Calculated properties

Formula & Space group & System & Theory & Result \\
\hline
Rb$_{2}$PdH$_{6}$ & Fm$\bar{3}$m & +1% biaxial strain parallel to (001), zero out-of-plane strain & PET-OMat-S+D3(BJ) (machine-learned potential) & strain energy 0.372 meV per atom; average in-plane stress (tensile positive) 0.352 GPa \\
CuAgAl2Te4 & P1 & +2% biaxial strain in the (001) plane & SevenNet-0 (machine-learned potential) & strain energy 4.541 meV per atom; average in-plane stress (tensile positive) 1.225 GPa \\
AgZnNbO$_{4}$ & I$\bar{4}$ & -0.75% isotropic strain within the (001) plane & SG4 & strain energy 0.261 meV per atom; average in-plane stress (tensile positive) -0.232 GPa \\
ordered Hg$_{0.2}$Zn$_{0.8}$Te & R3m & uniaxial strain ∥ [0001]: +2%, transverse dimensions constant & DFT (PBEsol) & strain energy 2.988 meV per atom; axial stress under uniaxial loading (tensile positive) 1.715 GPa \\
In$_{4}$Al$_{3}$NAs$_{6}$ & R3m & +1.5% isotropic strain within the (0001) plane & DFT (PBEsol) & strain energy 4.326 meV per atom; average in-plane stress (tensile positive) 1.939 GPa \\
silicon & Ia$\bar{3}$ & uniaxial strain ∥ [001]: +3.6% & WC & strain energy 11.51 meV per atom; axial stress under uniaxial loading (tensile positive) 5.541 GPa \\
CoNiSi$_{2}$ & P2$_{1}$ & +3.6% isotropic strain within the (010) plane & DFT (PBEsol) & strain energy 29.12 meV per atom; average in-plane stress (tensile positive) 11.57 GPa \\
thortveitite-type indium disilicate & - & uniaxial strain ∥ [001]: -1.6% & PET-OMAD-S (machine-learned potential) & strain energy 1.296 meV per atom; axial stress under uniaxial loading (tensile positive) -2.131 GPa \\